DFT results

Calculations on a free-standing ZrO2 slab (parent phase: monoclinic P21/c, orientation: (-111), cation layers: 6) (clean surfaces, 2 Ga substituting for Zr and 1 O vacancy per 44 Å² cell, dopants in the surface cation layer) with r²SCAN on r²SCAN+rVV10 geometries (remark: the same calculation in r2SCAN+rVV10 missed its lab check) yield a segregation energy from the film's middle (negative if favorable) of -0.695 eV per Ga.
With r²SCAN+rVV10, we obtain for a free-standing Hf0.5Zr0.5O2 slab (parent phase: monoclinic P21/c, orientation: (-111), cation layers: 6) (Hf and Zr in alternate planes, bare, 2 Ga on Hf sites and 1 O vacancy per 44 Å² cell, dopants in the second cation layer) (remark: this method missed its lab check; includes a move of the O vacancy to the surface) a segregation energy from the film's middle (negative if favorable) of -0.321 eV per Ga.